Calculations on the (100) facet of monoclinic Ge2NbSi2Ti (C2) (8.6 Å thick) with PBE yield a DOS near E_F (about ±0.2 eV) of 0.542 states/eV per atom.
With PBE, we obtain for Nb2CN (R-3m) a DOS near E_F (about ±0.2 eV) of 0.307 states/eV per atom and an avg. Fermi velocity v_F of 7.316 10⁵ m/s.
Calculations on Zn2Al3 (Immm) with PBEsol yield a DOS near E_F (about ±0.2 eV) of 0.361 states/eV per atom.
Calculations on the (11-20) surface of CoFe (P-6m2) (6.1 Å film) with r2SCAN (remark: doubtful) yield a DOS near E_F (about ±0.2 eV) of 2.270 states/eV per atom.
With PBE, we obtain for the (110) facet of tetragonal C2NbTi (P4/mmm) (6.6 Å thick) a DOS near E_F (about ±0.2 eV) of 0.265 states/eV per atom.
With PBEsol, we obtain for the (111) facet of Rh (8.7 Å thick) a DOS near E_F (about ±0.2 eV) of 1.583 states/eV per atom.
With LDA, we obtain for the (110) facet of orthorhombic Si4TaTi (F222) (4.1 Å thick) (remark: doubtful) a DOS near E_F (about ±0.2 eV) of 0.705 states/eV per atom.
Calculations on the (0001) facet of hcp Mg (P6_3/mmc) (10.3 Å thick) with PBE (remark: doubtful) yield a DOS near E_F (about ±0.2 eV) of 0.485 states/eV per atom.
With PBE, we obtain for the (11-20) surface of TaNbN2 (P-6m2) (4.4 Å film) a DOS near E_F (about ±0.2 eV) of 0.806 states/eV per atom.
Calculations on the (001) facet of monoclinic AlMn2Sb (P2_1) (14.8 Å thick) with revPBE yield a DOS near E_F (about ±0.2 eV) of 0.650 states/eV per atom, a spin polarization near the Fermi level of -35.89 % and a maximum local spin moment of 3.673 Bohr magnetons.
Calculations on tetragonal BaPtSi3 (I4mm) with AM05 yield a DOS near E_F (about ±0.2 eV) of 0.326 states/eV per atom.
Calculations on a (001)-cut slab of Ge2Ti (thickness of about 11 Å, with substitution of the outermost Ti by Mo) with PBEsol yield a DOS near E_F (about ±0.2 eV) of 0.733 states/eV per atom.
With PBEsol, we obtain for the (110) surface of Mo (Im-3m) (19.9 Å film) a DOS near E_F (about ±0.2 eV) of 0.704 states/eV per atom.
Calculations on the (100) facet of D0a AlCu3 (4.2 Å thick) with PBEsol+D3(BJ) yield a DOS near E_F (about ±0.2 eV) of 0.374 states/eV per atom.
With PBEsol, we obtain for the (100) facet of tetragonal AgAlCo (I4mm) (7.3 Å thick) a DOS near E_F (about ±0.2 eV) of 1.045 states/eV per atom.
Calculations on the (101) facet of tetragonal Pb2Rh (I4/mcm) (8.8 Å thick) with PBEsol yield a DOS near E_F (about ±0.2 eV) of 0.570 states/eV per atom.